{"formula": "B₂AsP", "sg": "P4̄m2", "xc": "hybrid DFT (HSE06)", "remark": "doubtful: it includes the strain energy of another functional's geometry", "mixing energy relative to BP and BAs in the F4̄3m structure [meV per atom]": 19.67}